DFT results

Formula	Space group	Functional	Remark	Alloy formation enthalpy from the Cmmm parent compounds Pb2Sn4TeSSe4 and Hg2Sn4TeSSe4 [meV/atom]
orthorhombic HgPbSn4TeSSe4	#65	PET-MAD-S 1.6 (machine-learned potential)	doubtful: the cell and its end members may not have kept one structure	-1.498